Calculated properties

amorphous Ga-Zn-O with Ga:Zn = 1:5, Zn atom (bonded to 4 O; 3.91 Å from the defect) at an O vacancy (charge 0; the missing O was bonded to 2 Ga and 1 Zn; nearest metals Ga at 1.3 Å, Ga at 1.5 Å, Zn at 2.6 Å, Zn at 3.1 Å and Zn at 3.1 Å) by HSE06 on r2SCAN geometries (remark: such values missed their lab check; a learned potential made the glass) -> ⁶⁷Zn quadrupole coupling constant (C_Q) -22.3 MHz
amorphous In-Zn-O with In:Zn = 1:2, Zn atom (bonded to 5 O; 3.22 Å from the defect) at interstitial H (charge -1; as H on metal; nearest metals Zn at 1.9 Å, In at 1.9 Å, Zn at 1.9 Å, Zn at 3.2 Å and Zn at 3.2 Å) by HSE06 on r2SCAN geometries (remark: such values missed their lab check; a learned potential made the glass; usually not the lowest form at this charge; includes a lasting rearrangement of the glass) -> ⁶⁷Zn quadrupole coupling constant (C_Q) 17.5 MHz
amorphous In-Ga-Zn oxide (In:Ga:Zn = 1:3:6), Zn atom (bonded to 4 O; 3.81 Å from the defect) at an O vacancy (charge +2; the missing O was bonded to 1 Ga and 3 Zn; nearest metals Zn at 2.3 Å, Zn at 2.5 Å, Zn at 2.6 Å, Ga at 2.8 Å and Zn at 3.2 Å) by DFT-r2SCAN (remark: such values missed their lab check; a learned potential made the glass; includes a lasting rearrangement of the glass) -> ⁶⁷Zn quadrupole coupling constant (C_Q) -23.6 MHz, η (EFG) 0.39